Task: estimate the DFT (PBEsol) result for SnZn2Mg3(110) (space group P4/mmm, #123) (9.4 Å thick layer).
Answer: density of states within about 0.2 eV of the Fermi level 0.375 states/eV per atom

Q: What does BEEF-vdW give for Zr substituting for Ta in TaNbW4 (space group P-3m1) (1 in 6)?
A: The density of states within about 0.4 eV of the Fermi level is 0.557 states/eV per atom.

Q: What does HSE06 hybrid DFT give for a Cu substitutional on Ag in chalcopyrite AGS (site fraction 1/8)?
A: The calculated widest gap near the Fermi level is 2.196 eV and the calculated gap between filled and empty levels is 2.196 eV.
In the lab, undoped AgGaS2 (chalcopyrite, I-42d) shows a band gap of 2.55 eV.

Q: What does PBEsol+U give for CdZnGeO4 (space group Cmcm)?
A: The calculated widest gap near the Fermi level is 1.308 eV and the calculated gap between filled and empty levels is 1.308 eV.

Task: estimate the r2SCAN meta-GGA result for a neutral N vacancy (next to 4 In) in GaIn5N6 (space group P2, #3) (pure-element reservoirs, 24-atom supercell).
Answer: formation energy 1.83 eV

Q: What does HSE06 hybrid DFT give for SnHgCu2Se2S2 (space group Fmm2, #42)?
A: The electron effective mass is 0.09 m_e.

Task: estimate the DFT (PBEsol) result for TaAg2CuSSe3 (space group Cm, #8).
Answer: electron effective mass 0.65 m_e

Q: What does DFT (PBEsol) give for Sb substituting for Mg (next to 3 Se and 1 Te) in Mg2Cd4Se3Te3 (space group Cm) (1 in 6)?
A: The substitution energy is 3.26 eV.